Calculated properties

When the point defect Mo_{V} in Mg1 O6 V2 [C2/m] is calculated with r2SCAN, against HSE06's band edges, the donor level below the CBM is 0.90 eV, the depth of the deepest CTL from the closest band edge is 0.90 eV, the defect emission peak energy is 2.87 eV and the classical capture barrier height in the configuration coordinate diagram is 4.56 eV.